Calculated properties

- aqueous Si-O scission with H<sub>2</sub>SO<sub>4</sub> as the etching species (SiF<sub>3</sub>-OSiH<sub>3</sub> cluster for SiO<sub>2</sub>), 3 additional explicit water molecules, 1 M preassociated etchant, associative pathway: ωB97M-V/SMD//B3LYP-D4 (remark: this method missed its lab check; the change with temperature is unreliable) Gibbs energy barrier at 80 °C (largest rise from the reactants or any minimum reached first) 76.2 kJ/mol, log10 of the Eyring rate per bond in s⁻¹ (80 °C, 1 mol/L of preassociated etchant) 1.6, Gibbs energy barrier at 160 °C (largest rise from the reactants or any minimum reached first) 91.4 kJ/mol, log10 of the Eyring rate per bond in s⁻¹ (160 °C, 1 mol/L of preassociated etchant) 1.9
- amorphous In-Ga-Zn oxide (In:Ga:Zn = 5:1:6), O atom (bonded to 1 In and 3 Zn; 3.89 Å from the defect) at interstitial H (charge +1; as a hydroxyl; nearest metals Zn at 2.3 Å, In at 2.4 Å, In at 2.5 Å, Zn at 2.6 Å and In at 3.0 Å): LAK on r²SCAN geometries (remark: such values missed their lab check; a learned potential made the glass) quadrupole coupling C_Q of ¹⁷O 1.90 MHz
- wurtzite AlN [P63mc], Zr on Al's site next to a vacancy of N, in its lowest form at each charge: DFT-r2SCAN (remark: not checked against measurements) lowest principal value of the elastic dipole (positive if it expands the crystal) (charge 0) 5.1 eV, middle principal value of the elastic dipole (positive if it expands the crystal) (charge 0) 7.8 eV, highest principal value of the elastic dipole (positive if it expands the crystal) (charge 0) 12.8 eV
- substitutional Rh on the Pt site in freestanding 1T-PtS<sub>2</sub> monolayer: r²SCAN+rVV10 (remark: a lower bound, as the guest's own compounds aren't counted; not checked against measurements) formation energy when neutral (Pt-rich, with Rh from fcc Rh) 0.65 eV, formation energy when neutral (S-rich, with Rh from fcc Rh) -0.46 eV
- hydroxylated anatase TiO2(001), with 4.7 terminal OH per nm², N atom (bonded to 2 C and Si, and to Ti of the surface) of intact adsorbed SiMe3(NMe2), coverage 0.78 per nm²: PBEsol ΔSCF on r²SCAN+rVV10 geometries (remark: its lab check passed, but had no case like this; the real surface's full reconstruction is left out; at best metastable, as a reacted form is lower) core-level N 1s binding energy (from the vacuum level of the adsorbate-free surface, calibrated to one measured line) 404.21 eV
- gas-phase dissociative electron attachment e⁻ + Zr(SMe)4 → Zr(SMe)3 + SMe⁻: r²SCAN-D4//ωB97X-D3(BJ) (remark: not checked against measurements) thermochemical threshold energy at 0 K 1.87 eV
- SrCu2Ge2 [I4/mmm], r2SCAN structure: r²SCAN + Boltzmann transport with a constant mean free path (remark: this method missed its lab check; the bands' parts of the mean Hall coefficient nearly cancel, so unequal scattering could change even its sign) ordinary weak-field Hall coefficient at 295 K (negative if electron-like) (field along a) 1.21 ×10⁻¹⁰ m³/C, ordinary weak-field Hall coefficient at 295 K (negative if electron-like) (field along c) -0.519 ×10⁻¹⁰ m³/C, ordinary weak-field Hall coefficient at 295 K (negative if electron-like) (averaged over directions) 0.631 ×10⁻¹⁰ m³/C
- amorphous indium gallium zinc oxide with an atomic ratio of In:Ga:Zn = 3:2:1, O atom (bonded to 1 In and 2 Ga at 1.86 to 2.13 Å), defect-free, melt-quenched sample 2: DFT-r2SCAN (remark: such values missed their lab check; a learned potential made the glass) quadrupole coupling C_Q of ¹⁷O 6.29 MHz, field-gradient asymmetry η 0.59
- reaction SiH3N(CH3)2* → SiH2N(CH3)2* + H* on Co/Si-terminated CoSi(100) precovered with 1.3 iPr-amd per nm², 1.56 nm² cell, iPr-amd: N,N'-diisopropylacetamidinate: RPBE//rev-vdW-DF2 (remark: it may split as it lands; the reactant is unbound in this method, so this means little) activation barrier from the adsorbed reactant 0.07 eV
- pristine Mo(110), reaction [C4H7O]* + HfCl4 → Cl* + [C4H7O]HfCl3* at a full inhibitor layer of butanal (bound by butanal → C4H7O* + ½ H2; 5.9 per nm²), less one molecule per cell,, in-plane cell area 1.54 nm², pressure of the gas 10 Pa: transition-state theory on r²SCAN+rVV10 (remark: not checked against measurements; an inhibitor lifts off the surface, over an unknown barrier; an unconfirmed saddle; includes a rearrangement of the surface; the product can fall back, so it assumes a further step that takes 1 s; the top may be a constrained point on the way into the layer; with estimated vibrations) log10 of the net rate per site in s⁻¹, ignoring competing reactions (150 °C) -6.5, log10 of the net rate per site in s⁻¹, ignoring competing reactions (250 °C) -7.8, log10 of the net rate per site in s⁻¹, ignoring competing reactions (350 °C) -8.7
- GeO<sub>2</sub>(110) (rutile, P4_2/mnm, clean surface), etch step HCl(g) → Cl (on 1 Ge) + H (on 1 O) (HCl splitting its H-Cl bond, starting over Ge and O), computational cell spanning 1.07 nm² in the surface plane: rev-vdW-DF2//r²SCAN+rVV10 (remark: not checked against measurements; sensitive to the slab's thickness) reaction energy (from the separated reactants to the product) -1.62 eV
- alpha-alumina [R-3c, No. 167], phosphorus atom occupying an oxygen lattice site, growth conditions chosen to minimise the dopant's formation energy, chemical potentials of 0 eV (P) and -4.52 eV (O) referenced to the elements: r²SCAN with HSE06 band edges (remark: not checked against measurements) formation energy with Fermi level at valence band top (charge +2) 0.34 eV, formation energy with Fermi level at valence band top (charge +1) 3.11 eV, formation energy with Fermi level at valence band top (charge 0) 6.67 eV, formation energy with Fermi level at valence band top (charge -1) 11.27 eV, formation energy with Fermi level in mid gap 6.67 eV
- Al at the Σ7 (111) twist grain boundary in fcc Cu, substituting for Cu, 0.86 solute atoms per nm²: r²SCAN + Landauer transport (remark: this method missed its lab check on pure metals' clean boundaries; the solute changed the boundary's structure; may not be converged) specific resistance added to the clean boundary's -0.006 fΩ m², specific resistance 0.0978 fΩ m², mean electron reflection probability 9.84 %, Landauer conductance per area 1.006 ×10¹⁵ S/m²
- pristine Ru(0001), reaction HfCl4 → HfCl3* + Cl* at a full inhibitor layer of 3-hexyne (bound by hexyne → C6H9* + ½ H2; 3.2 per nm²), cell footprint 1.57 nm²: r²SCAN+rVV10 (remark: an unconfirmed saddle) reacting Hf-Cl distance at the transition state 3.20 Å, reacting Cl-Ru distance at the transition state 2.95 Å
- RhSi [P213], slip by [100] on (001), between atomic planes 1.43 Å apart: PBEsol on r²SCAN geometries (remark: not checked against measurements) unstable stacking fault energy (also relaxed sideways) 1545 mJ/m²
- the reaction WCl5(g) + 9/4 Si2H6(g) → WSi2(s) + 5/2 SiCl2(g) + 27/4 H2(g): RPBE//rev-vdW-DF2 (remark: this method missed its lab check, putting depositions too far uphill) electronic reaction energy -0.87 eV, reaction free energy with each gas at 1 bar (200 °C) -4.46 eV, reaction free energy with each gas at 1 bar (300 °C) -5.13 eV, reaction free energy with each gas at 1 bar (400 °C) -5.81 eV
- alpha-cobalt, vacancy-mediated tantalum diffusion on the cobalt sublattice, path: the lowest for long-range travel: RPBE (remark: a rival form or path lies close; this method missed its lab check) migration barrier at a hydrostatic volume change of -1.5% 1.030 eV, migration barrier at a hydrostatic volume change of +1.5% 0.930 eV, migration barrier at -2% biaxial strain in the (001) plane 1.033 eV, migration barrier at +2% biaxial strain in the (001) plane 0.906 eV, migration barrier at -1% strain under uniaxial stress along [100] in the most favourable orientation 0.950 eV, migration barrier at +1% strain under uniaxial stress along [100] in the most favourable orientation 0.942 eV
- gas-phase silylation Ni(CH2CHCH2)Cp + Si2H6 → Ni(SiH3)Cp + SiH3CH2CHCH2: PBE0-D3(BJ)//ωB97X-D3(BJ) (remark: not checked against measurements) reaction enthalpy at 298 K 64.4 kJ/mol
- Mg + Hg system (two neutral atoms in free space), most stable electronic state found, E = 0 for the dissociated atoms: scalar-relativistic MP2 (remark: not checked against measurements) interaction energy (2 Å apart) 3.060 eV, interaction energy (2.2 Å apart) 1.508 eV, interaction energy (2.4 Å apart) 0.720 eV, interaction energy (2.6 Å apart) 0.322 eV, interaction energy (2.8 Å apart) 0.121 eV, interaction energy (3 Å apart) 0.021 eV
- SiF2I adsorbed on Ni/Si-terminated NiSi(111): rev-vdW-DF2 net Bader charge on the adsorbate -0.09 e, work function change on adsorption (one adsorbate per 1.16 nm²) 0.12 eV, highest harmonic wavenumber of the adsorbate 857 cm-1
- silicon-I, substitutional palladium atom, charge +1, spin 1/2, about C3v symmetry, nucleus: Si with 4 Si at 2.34 to 2.37 Å, 6.1 Å from the atom with the most spin, mean of 3 alike: DFT-HSE06 (remark: the isotropic part lacks core polarization) isotropic ²⁹Si hyperfine coupling a -17.4 MHz, axial ²⁹Si hyperfine coupling b (A∥ = a + 2b) -4.34 MHz
- SiMe3Cl adsorbed on Si0.5Ge0.5(100)-(2×1), with one H on each dimer atom, coverage 0.82 per nm², intact: RPA+rSE@PBEsol//r²SCAN+rVV10 (remark: not checked against measurements; one random arrangement of the alloy) adsorption energy (negative if bound) -0.33 eV
- reaction CH<sub>3</sub>N(CH<sub>2</sub>)CHC(CH<sub>2</sub>)O* → CH<sub>3</sub>NCHC(CH<sub>2</sub>)O* + CH<sub>2</sub>* on Ni-terminated δ-Ni<sub>2</sub>Si(100) (axes b < a < c): harmonic transition-state theory on r²SCAN+rVV10//rev-vdW-DF2 (remark: the same calculation in rev-vdW-DF2 missed its lab check on barriers) log10 of the forward rate constant in s⁻¹ (200 °C) 2.0, log10 of the forward rate constant in s⁻¹ (300 °C) 4.0, log10 of the forward rate constant in s⁻¹ (400 °C) 5.4, log10 of the backward rate constant in s⁻¹ (300 °C, per site at unit coverages) 0.8
- gas-phase ligand exchange between BCl<sub>3</sub> and SiH<sub>4</sub> to form BHCl<sub>2</sub> and SiH<sub>3</sub>Cl: transition-state theory with Eckart tunneling on ωB97M-V//ωB97X-D3(BJ) (remark: not checked against measurements) log10 of the reaction probability per collision (100 °C, high-pressure limit) -17.6, log10 of the reaction probability per collision (200 °C, high-pressure limit) -14.7, log10 of the reaction probability per collision (300 °C, high-pressure limit) -12.7, log10 of the reaction probability per collision (400 °C, high-pressure limit) -11.4